Simulation summary

Q: What does HSE06 give for Sn4Pb (space group P-3m1, No. 164) (lattice parameters set to In4Pb values)?
A: The computed electronic band gap is 0.0 eV.

Q: What does HSE06 give for Y2Mo2O7 (space group Fd-3m) (+2% biaxial strain in the (001) plane)?
A: The computed electronic band gap is 0.0 eV.